DFT results

* hexagonal Zn2Cu3Sc (P63/mmc, No. 194): r2SCAN meta-GGA average Bader volume per Sc atom 11.1 Å³, average Bader volume per Cu atom 15.1 Å³, average Bader volume per Zn atom 14.4 Å³
* cubic TlLa3 (Pm-3m, No. 221): r2SCAN meta-GGA average Bader volume per La atom 29.8 Å³, average Bader volume per Tl atom 41.4 Å³
* tetragonal GaRh3Sc4 (P4/mmm, No. 123): r2SCAN meta-GGA average Bader volume per Sc atom 10.5 Å³, average Bader volume per Rh atom 23.7 Å³, average Bader volume per Ga atom 23.6 Å³
* tetragonal Au3RhLa2Ge4 (P-4m2, No. 115): r2SCAN meta-GGA average Bader volume per La atom 22.0 Å³, average Bader volume per Rh atom 20.3 Å³, average Bader volume per Au atom 23.5 Å³, average Bader volume per Ge atom 17.4 Å³
* orthorhombic Bi2PtY5 (Pnma, No. 62): r2SCAN+rVV10 average Bader volume per Y atom 19.2 Å³, average Bader volume per Pt atom 41.1 Å³, average Bader volume per Bi atom 43.5 Å³
* orthorhombic MnCrTi (Amm2, No. 38): r2SCAN meta-GGA average Bader volume per Ti atom 10.9 Å³, average Bader volume per Cr atom 14.8 Å³, average Bader volume per Mn atom 15.3 Å³
* trigonal IrPdTeO6 (P-31c, No. 163): r2SCAN meta-GGA average Bader volume per Pd atom 14.4 Å³, average Bader volume per Ir atom 12.2 Å³, average Bader volume per Te atom 9.2 Å³, average Bader volume per O atom 11.6 Å³
* monoclinic AlZr2Si (P21/m, No. 11): r2SCAN meta-GGA average Bader volume per Zr atom 16.4 Å³, average Bader volume per Al atom 17.1 Å³, average Bader volume per Si atom 25.4 Å³
* orthorhombic zirconia (Pbca, No. 61): r2SCAN meta-GGA average Bader volume per Zr atom 10.3 Å³, average Bader volume per O atom 14.9 Å³
* V5Co8 (R-3m): r2SCAN meta-GGA average Bader volume per V atom 11.2 Å³, average Bader volume per Co atom 12.4 Å³
* tetragonal Al8Pt (I4/mmm, No. 139): r2SCAN meta-GGA average Bader volume per Pt atom 30.9 Å³, average Bader volume per Al atom 13.6 Å³
* trigonal GaSrGe2 (P-3m1, No. 164): r2SCAN meta-GGA average Bader volume per Sr atom 20.0 Å³, average Bader volume per Ga atom 18.9 Å³, average Bader volume per Ge atom 28.6 Å³
* cubic CdLu2Se4 (Fd-3m, No. 227): r2SCAN+rVV10 average Bader volume per Lu atom 14.5 Å³, average Bader volume per Cd atom 22.2 Å³, average Bader volume per Se atom 34.7 Å³
* hexagonal Mg2Ca (P63/mmc, No. 194): r2SCAN meta-GGA average Bader volume per Ca atom 18.2 Å³, average Bader volume per Mg atom 33.3 Å³
* monoclinic C14H12CdO8S (P2/c, No. 13): r2SCAN+rVV10 average Bader volume per Cd atom 16.3 Å³, average Bader volume per H atom 4.6 Å³, average Bader volume per C atom 10.4 Å³, average Bader volume per O atom 17.0 Å³, average Bader volume per S atom 6.9 Å³
* orthorhombic GaPd2Ca6 (Immm, No. 71): r2SCAN meta-GGA average Bader volume per Ca atom 18.4 Å³, average Bader volume per Pd atom 43.2 Å³, average Bader volume per Ga atom 53.9 Å³